Computed values

We ran r2SCAN+rVV10 on TlAgTe (space group Pnma) and found that its mean Tl Bader volume is 28.8 Å3, its mean Ag Bader volume is 21.2 Å3 and its mean Te Bader volume is 33.0 Å3.

We ran r2SCAN meta-GGA on AgCu6Pd (space group P4/mmm) and found that its mean Pd Bader volume is 15.7 Å3, its mean Cu Bader volume is 11.7 Å3 and its mean Ag Bader volume is 15.5 Å3.

When Au3PdY2Ge4 (space group P-4m2) is calculated with r2SCAN meta-GGA, the mean Y Bader volume is 16.4 Å3, the mean Pd Bader volume is 18.9 Å3, the mean Au Bader volume is 24.2 Å3 and the mean Ge Bader volume is 17.8 Å3.

We ran r2SCAN meta-GGA on Au4Rh3La2 (space group Fmmm) and found that its mean La Bader volume is 19.5 Å3, its mean Rh Bader volume is 17.1 Å3 and its mean Au Bader volume is 21.5 Å3.

When Zn4Ag3F12 (space group Im-3) is calculated with r2SCAN meta-GGA, the mean Ag Bader volume is 16.7 Å3, the mean Zn Bader volume is 8.4 Å3 and the mean F Bader volume is 12.8 Å3.

When NiTaGe (space group Pnma) is calculated with r2SCAN meta-GGA, the mean Ta Bader volume is 14.4 Å3, the mean Ni Bader volume is 12.2 Å3 and the mean Ge Bader volume is 15.2 Å3.

We ran r2SCAN+U on Fe2OF3 (space group Imma) and found that its mean Fe Bader volume is 8.6 Å3, its mean O Bader volume is 13.7 Å3 and its mean F Bader volume is 12.9 Å3.

When Cu19Ge16 (space group P1) is calculated with r2SCAN meta-GGA, the mean Cu Bader volume is 12.4 Å3 and the mean Ge Bader volume is 17.7 Å3.

When TaLaBa2O6 (space group C2/m) is calculated with r2SCAN meta-GGA, the mean Ba Bader volume is 23.7 Å3, the mean La Bader volume is 17.8 Å3, the mean Ta Bader volume is 9.0 Å3 and the mean O Bader volume is 14.6 Å3.

We ran r2SCAN meta-GGA on Zn6Zr6N (space group Fd-3m) and found that its mean Zr Bader volume is 17.4 Å3, its mean Zn Bader volume is 16.8 Å3 and its mean N Bader volume is 12.3 Å3.

We ran r2SCAN meta-GGA on CaBi7Ti6O24 (space group P1) and found that its mean Ca Bader volume is 11.1 Å3, its mean Bi Bader volume is 17.6 Å3, its mean Ti Bader volume is 7.1 Å3 and its mean O Bader volume is 12.8 Å3.

We ran r2SCAN meta-GGA on BiPd2Mg2 (space group P4/mbm) and found that its mean Mg Bader volume is 6.1 Å3, its mean Pd Bader volume is 26.5 Å3 and its mean Bi Bader volume is 28.8 Å3.

We ran r2SCAN+rVV10 on KGdAuSe3 (space group Cmcm) and found that its mean K Bader volume is 20.9 Å3, its mean Gd Bader volume is 16.8 Å3, its mean Au Bader volume is 23.6 Å3 and its mean Se Bader volume is 33.3 Å3.

When PdPrP (space group P6_3/mmc) is calculated with r2SCAN meta-GGA, the mean Pr Bader volume is 19.6 Å3, the mean Pd Bader volume is 20.5 Å3 and the mean P Bader volume is 21.7 Å3.

We ran r2SCAN+rVV10 on U2MgRb2Te6 (space group C2/m) and found that its mean Rb Bader volume is 30.6 Å3, its mean Mg Bader volume is 7.2 Å3, its mean U Bader volume is 22.8 Å3 and its mean Te Bader volume is 49.7 Å3.

We ran r2SCAN meta-GGA on Ag2Ga4Al (space group R-3m) and found that its mean Ag Bader volume is 18.4 Å3, its mean Ga Bader volume is 17.8 Å3 and its mean Al Bader volume is 12.8 Å3.

When ZnBa2Si2S7 (space group C2/c) is calculated with r2SCAN+rVV10, the mean Ba Bader volume is 27.8 Å3, the mean Zn Bader volume is 12.7 Å3, the mean Si Bader volume is 6.0 Å3 and the mean S Bader volume is 31.4 Å3.

When Co3Sr4C5 (space group P-1) is calculated with r2SCAN meta-GGA, the mean Sr Bader volume is 19.4 Å3, the mean Co Bader volume is 20.0 Å3 and the mean C Bader volume is 15.7 Å3.

We ran r2SCAN+rVV10 on Bi5O7F (space group P-1) and found that its mean Bi Bader volume is 21.0 Å3, its mean O Bader volume is 14.2 Å3 and its mean F Bader volume is 16.4 Å3.

When ZrHf2CaN4 (space group Imma) is calculated with r2SCAN meta-GGA, the mean Ca Bader volume is 10.5 Å3, the mean Hf Bader volume is 11.0 Å3, the mean Zr Bader volume is 12.2 Å3 and the mean N Bader volume is 13.3 Å3.

We ran r2SCAN meta-GGA on Ta3W (space group P2/m) and found that its mean Ta Bader volume is 16.7 Å3 and its mean W Bader volume is 19.6 Å3.

When AlVNb (space group Imma) is calculated with r2SCAN meta-GGA, the mean Nb Bader volume is 18.0 Å3, the mean V Bader volume is 14.6 Å3 and the mean Al Bader volume is 14.4 Å3.

When Tl7Sb2 (space group Im-3m) is calculated with r2SCAN+rVV10, the mean Tl Bader volume is 28.7 Å3 and the mean Sb Bader volume is 33.3 Å3.

When AlPtRuMg (space group F-43m) is calculated with r2SCAN meta-GGA, the mean Mg Bader volume is 4.7 Å3, the mean Ru Bader volume is 21.3 Å3, the mean Pt Bader volume is 25.0 Å3 and the mean Al Bader volume is 5.5 Å3.

When In2Ni4La2Ca (space group C2/m) is calculated with r2SCAN meta-GGA, the mean Ca Bader volume is 15.2 Å3, the mean La Bader volume is 23.8 Å3, the mean Ni Bader volume is 19.5 Å3 and the mean In Bader volume is 24.9 Å3.

We ran r2SCAN meta-GGA on Zr3PdAu2Al3 (space group P-62m) and found that its mean Zr Bader volume is 14.6 Å3, its mean Pd Bader volume is 29.7 Å3, its mean Au Bader volume is 30.5 Å3 and its mean Al Bader volume is 9.9 Å3.

When Co7Sc4Si6 (space group Im-3m) is calculated with r2SCAN meta-GGA, the mean Sc Bader volume is 9.7 Å3, the mean Co Bader volume is 13.4 Å3 and the mean Si Bader volume is 15.3 Å3.

We ran r2SCAN meta-GGA on ScCuEuS3 (space group Cmcm) and found that its mean Eu Bader volume is 19.2 Å3, its mean Cu Bader volume is 12.2 Å3, its mean Sc Bader volume is 10.2 Å3 and its mean S Bader volume is 25.2 Å3.

We ran r2SCAN+rVV10 on C8H8O (space group P21/c) and found that its mean C Bader volume is 10.7 Å3, its mean H Bader volume is 6.4 Å3 and its mean O Bader volume is 17.4 Å3.

We ran r2SCAN+U on VBe2RbF8 (space group R-3) and found that its mean Rb Bader volume is 27.2 Å3, its mean Be Bader volume is 1.3 Å3, its mean V Bader volume is 7.7 Å3 and its mean F Bader volume is 15.3 Å3.

We ran r2SCAN meta-GGA on Ag2PdCa8 (space group Cm) and found that its mean Ca Bader volume is 22.8 Å3, its mean Pd Bader volume is 59.3 Å3 and its mean Ag Bader volume is 62.4 Å3.

When MnRhPdIn (space group I-4m2) is calculated with r2SCAN meta-GGA, the mean Mn Bader volume is 11.4 Å3, the mean Rh Bader volume is 18.4 Å3, the mean Pd Bader volume is 17.7 Å3 and the mean In Bader volume is 15.1 Å3.